Simulation summary

Cu3Au-type Ni3In, Be-on-Ni substitution, substitution level 1/24 by DFT-r2SCAN => substitution energy 0.01 eV
Sr-Ag-Ga-Sn compound SrAg2GaSn (space group I4mm, tetragonal), In-on-Ag substitution, substitution level 1/10 by DFT-HSE06 (remark: doubtful: it includes the strain energy of another functional's geometry) => substitution energy -0.33 eV